Crystal & Symmetry & System & Theory & Remark & Result \\
\hline
GaAs (space group F-43m) doped with Sb to 1.4×10²¹ cm⁻³ (6.25% substitution of As) & - & periodic dopants in the neutral charge state, lattice vectors of the r2SCAN-relaxed undoped host, spin-orbit effects omitted & LAK on r²SCAN geometries & not checked against measurements & dopant-induced VB edge shift (host-core reference) 0.089 eV; spectral weight retained by the valence band edge 96 %; Sb-projected weight of the valence-band edge 11 %; shift of the conduction band minimum on doping, referenced to the host atomic cores 0.073 eV; conduction-band-edge spectral weight after doping 91 %; atom-projected weight of Sb at the conduction band edge E$_{C}$ 1.6 % \\
bare Ge(100), with buckled dimers (p(2×2)) & - & C atom (in C9H17N2Zr; bonded to 3 H and N; one of 4 alike) of the adsorbed product of the step ZrCp(NMe2)3 → Zr(C5H5)(NMe2)2* + NMe2*, coverage 0.78 per nm² & PBEsol ΔSCF on r²SCAN+rVV10 geometries & its lab check passed, but had no case like this; the product may have lower forms & C 1s core-level binding energy (CLBE, from the surface's pre-adsorption vacuum level, aligned to one measured peak) 290.49 eV \\
a-InGaZnO (In:Ga:Zn = 2:3:1) & - & O atom (neighbours Ga at 1.87 Å (which has 4 O), In at 2.10 Å (4 O), In at 2.25 Å (6 O); 3.1 Å from the defect) at an O vacancy with one H 3.3 Å away (charge 0; as H on metal; the missing O was bonded to 2 In, 1 Ga and 1 Zn; the metals nearest to the vacant site are In at 1.9 Å, In at 2.0 Å, In at 2.6 Å, In at 2.8 Å and Ga at 3.4 Å) & LAK on r²SCAN geometries & a learned potential made the glass; this form is never the stable one in HSE06 & atomic s spin population ρ$_{s}$ in the PAW sphere 0.008 electrons; p-projected spin density integrated over the atomic PAW sphere 0.089 electrons \\
single Zr atom adsorbed on clean AlN(10$\bar{1}$0) & - & - & HSE06+D3(BJ)//r²SCAN+rVV10 & the same calculation in r2SCAN+rVV10 missed its lab check on metal adatoms & ΔE$_{ads}$ from the free atom (negative = exothermic) -4.717 eV \\
rupture of the Si–N linkage upon OH⁻ attack on SiF$_{3}$–N(SiH$_{3}$)$_{2}$ (a molecular model of silicon nitride) in aqueous media & - & 6 added explicit waters, c(etchant) = 1 mol/L, along the associative path & r²SCAN-D4/SMD//B3LYP-D4 & this method missed its lab check; ωB97M-V's Si-N barriers are far below those from measured etch rates & activation free energy at 25 °C (largest rise from the reactants or any earlier minimum) 63.5 kJ/mol; log₁₀(k$_{TST}$/s⁻¹) per bond (25 °C, [etchant] = 1 M) 1.7 \\
gallium zinc oxide (amorphous, 2 Ga per 1 Zn) & - & Ga atom (bonded to 4 O; 3.50 Å from the defect) at interstitial H (charge +1; as a hydroxyl; nearest metals Ga at 2.4 Å, Ga at 2.5 Å, Zn at 2.5 Å, Ga at 2.6 Å and Ga at 3.4 Å) & DFT (r2SCAN) & such values missed their lab check; a learned potential made the glass; includes a lasting rearrangement of the glass & ⁷¹Ga quadrupolar coupling constant C_Q -6.8 MHz; quadrupolar asymmetry 0.44 \\
the reaction SiH2I2* → SiHI2* + H* on Si-terminated tetragonal MoSi2(112) precovered with 1.8 C6H6 per nm² & - & 1.65 nm² cell & rev-vdW-DF2 & this method missed its lab check on clean surfaces' barriers; the clean surface was searched harder than the layer; the clean surface's cell may differ in width & change in transition-state energy from the clean surface, with both energies relative to the gas 0.02 eV \\
a-InGaZnO (In:Ga:Zn = 10:1:1) & - & O atom (bonded to 4 In at 2.12 to 2.24 Å) (the lower in coupling of 2 such), quenched structure 5, no defects & DFT (r2SCAN) & such values missed their lab check; a learned potential made the glass & ¹⁷O quadrupole coupling C_Q (eQV_zz/h) -1.49 MHz; quadrupolar asymmetry 0.51 \\
Al_1 on monolayer MoSe$_{2}$ & - & - & HSE06//r²SCAN+rVV10 & the same calculation in r2SCAN+rVV10 missed its lab check on barriers & hopping barrier along the easiest diffusion direction 0.250 eV \\
cubic CdMg$_{3}$Te$_{4}$ & P$\bar{4}$3m, cubic & manganese at the magnesium position (MnMg), ordered alloy & r²SCAN+rVV10 & - & net atomic charge of Mn from Bader analysis, defect charge state +1 0.99 e; net atomic charge of Mn from Bader analysis, defect charge state 0 1.00 e \\
clean cobalt (0001) surface & - & reaction Ti(NMe2)4 → Ti(NMe2)3* + NMe2* (dissociative adsorption), slab model with a 0.84 nm² lateral cell & transition-state theory on rev-vdW-DF2//r²SCAN+rVV10 & r2SCAN+rVV10 missed its lab check on barriers; crowded by its periodic images & log k (base 10, s⁻¹) referenced to the adsorbed state, T = 100 °C 6.8; log k (base 10, s⁻¹) referenced to the adsorbed state, T = 200 °C 8.1; log k (base 10, s⁻¹) referenced to the adsorbed state, T = 300 °C 9.0; log k (base 10, s⁻¹) referenced to the adsorbed state, T = 400 °C 9.6 \\
cubic elemental iron & Im$\bar{3}$m, cubic & (100) cleavage through a layer of interstitial H, hydrogen sheet concentration 3.22/nm², equivalent to 1 in every 4 primitive planar cells, neutral supercell, split at an interlayer distance of 1.39 Å & r²SCAN on rescaled PBEsol geometries & not checked against measurements & change in the work of rigid separation from the pure host value, per hydrogen atom -0.12 eV; σ$_{max}$ of the rigid traction–separation curve (estimated at the PBEsol peak position) 32.8 GPa; relative change in peak traction with respect to the pure crystal, estimated at the PBEsol peak opening 1.7 % \\
(2×1) Si(100) with one fluorine atom chemisorbed on each atom of the surface dimers & - & etch step (*Si)2(*SiF)Si• + SF4(g) → (*Si)2(*SiF)SiF + SF3(g) (the dangling bond taking F from SF4), simulation box with 1.18 nm² in-plane area & transition-state theory on HSE06-D3(BJ)//r²SCAN+rVV10 with a CCSD(T) cluster correction & this method missed its lab check on barriers; semilocal DFT tends to lower or remove radicals' barriers & log10 of the elementary-step rate per free surface site in s⁻¹ from the gas at p = 1 Torr and T = 25 °C -2.6; log10 of the elementary-step rate per free surface site in s⁻¹ from the gas at p = 1 Torr and T = 250 °C -0.5; log10 of the elementary-step rate per free surface site in s⁻¹ from the gas at p = 1 Torr and T = 600 °C 0.8 \\
gallium zinc oxide (amorphous, 1 Ga per 2 Zn) & - & O atom (bonded to 1 Ga and 3 Zn; 2.99 Å from the defect) at an O vacancy holding two H (charge 0; as two H on metals; the missing O was bonded to 1 Ga and 3 Zn; nearest metals Ga at 1.7 Å, Zn at 2.2 Å, Zn at 2.4 Å, Zn at 2.5 Å and Zn at 3.3 Å) & HSE06 on r²SCAN geometries & such values missed their lab check; a learned potential made the glass; includes a lasting rearrangement of the glass & ¹⁷O quadrupole coupling C_Q (eQV_zz/h) -3.81 MHz \\
vacuum-separated HfO$_{2}$ (101) slab containing 4 cation planes and constructed from the non-centrosymmetric orthorhombic structure (space group Pca2_1) & - & P ∥ c, 3 H$_{2}$O(ads) per face and 1 H⁺ transferred (+ face → − face) per 36 Å² cell & r²SCAN+rVV10 & not checked against measurements; the bare film is only metastable; sensitive to the arrangement of H & IE shift vs. bare film (from bulk E$_{v}$, avg. of both faces) -0.27 eV \\
the reaction CoCp(CO)2* → CoCp(CO)* + CO* on Co/Si-terminated CoSi(100) precovered with 15.4 H per nm² & - & 1.56 nm² cell & optB88-vdW//rev-vdW-DF2 & the same calculation in rev-vdW-DF2 missed its lab check on clean surfaces' barriers; the barrier may be too high, as the path starts above the reactants' lowest state & reaction barrier measured from the adsorbed reactant 0.77 eV; E$_{a}$,app (from the gas-phase reactant) -0.72 eV; change in transition-state energy from the clean surface, with both energies relative to the gas 1.19 eV \\
baddeleyite (zirconium(IV) oxide) & - & silicon at the zirconium position neighboring aluminum at the zirconium position (SiZr–AlZr), charge -1, C1 symmetry, local vibrational mode: the highest of 3 & RPBE at r²SCAN's lattice & its lab check passed, but had no case like this & harmonic mode frequency ω (72-site supercell, Brillouin zone sampled at one point) 867 cm-1 \\
amorphous-phase Ga$_{2}$O$_{3}$ & - & O atom (bonded to 3 Ga; 3.49 Å from the defect) at interstitial H (charge -1; as a hydroxyl; nearest metals Ga at 2.4 Å, Ga at 2.5 Å, Ga at 2.7 Å, Ga at 2.7 Å and Ga at 2.8 Å) & LAK on r²SCAN geometries & such values missed their lab check; a learned potential made the glass; metals trap two of the electrons & ¹⁷O quadrupole coupling C_Q (eQV_zz/h) 4.24 MHz \\
(101) face of α-cristobalite (SiO$_{2}$) bearing 4.9 single silanols (≡Si–OH) per square nanometre & - & reaction Ga-O-H* + Ti(OMe)4 → Ga-O-Ti(OMe)3* + MeOH (next cycle's ligand exchange; following O-H* + GaMe3 → O-GaMe2* + CH4 and then O-GaMe2* + H2O → O-GaMe(OH)* + CH4 and then O-GaMe(OH)* + H2O → O-Ga(OH)2* + CH4; the grafted Ga is bonded to one O and one OH of the surface), simulation box cross-sectional area: 1.63 nm2 & rev-vdW-DF2//r²SCAN+rVV10 & not checked against measurements; the reference surface relaxed to a lower form; the starting fragment isn't quite the equation's & reaction energy from separated reactants to separated products -0.05 eV; reaction energy ΔE at the best site sampled, with reactants and products at infinite separation -0.51 eV; reaction energy ΔE from non-interacting reactants to adsorbed products, desorption not included -1.14 eV; desorption energy of the gas-phase product 1.09 eV \\
a rearranged form of amorphous Ta2O5 with OH, after adsorbing 6.3 HCl per nm² & - & 1.27 nm² cell & r²SCAN+rVV10 & a rebuilt layer, which a real surface needn't reach; one patch of a glass that a learned potential made; the starting surface has a lower form & pre-modification mean Bader charge of surface Ta that becomes bonded to 1 added Cl 3.02 e; mean atoms-in-molecules (AIM) Bader charge after the modification for surface Ta having 1 added Cl in its coordination shell 3.00 e; ⟨d(Ta–O)⟩ of the intact back bonds before modification for surface Ta bonded to 1 of the added Cl atoms 1.944 Å; average backbond length to O after the modification for surface Ta bound to 1 of the added Cl (intact backbonds only) 1.965 Å \\
MoO$_{2}$Cl$_{2}$ adsorbed on a diamond (111) slab with each outermost C capped by one H & - & non-dissociative adsorption, θ = 1.14 nm⁻² & r²SCAN+rVV10 & the gap nearly closes, so it's sensitive to the cell and method & shortest nonbonded Mo···H distance between adsorbate Mo and surface H 3.17 Å; largest Δr(Mo–Cl) upon adsorption 0.011 Å; largest Δr(Mo–O) upon adsorption 0.009 Å \\
non-crystalline SiCN hydrogenated to 21 at.% H (cell formula Si$_{46}$N$_{32}$C$_{26}$H$_{28}$) & - & reaction Si-N + HCl → Si-Cl + H-N of one molecule with one Si-N bond, at one 1.79 Å bond picked for a low product, with the attacked Si bonded to 1 H and 3 N, and the leaving N to 3 Si at angles of 89° and 120° to the bond, at the transition state & r²SCAN+rVV10 & the glass is a bond-switching model; the highest of 2 saddles & partial charge of the attacked silicon from Bader analysis 2.95 e; Bader charge q(N) of the leaving atom -2.16 e; Bader charge of the molecule-derived Cl -0.63 e; net Bader charge on the transferring H 0.43 e \\
bare r-TiO$_{2}$(110) (r = rutile) & - & reaction Ti(OiPr)4* + 4 H* (on O) → Ti vacancy holding 4 H + Ti(OiPr)4(g) at a top Ti atom (originally bonded to 5 O), periodic surface cell, 1.15 nm² in area & HSE06-D3(BJ)//r²SCAN+rVV10 & not checked against measurements; a state may be metastable; crowded by its periodic images; sensitive to the slab's thickness & desorption energy of the volatile etch product 2.67 eV \\
reaction Hf(cyclo[CCHCHCHCH])(NH)Cl* → Hf(cyclo[CCHCHCHCH])Cl* + NH* on Hf/N-terminated HfN(100) & - & - & RPBE//rev-vdW-DF2 & - & reaction barrier measured from the adsorbed reactant 2.08 eV \\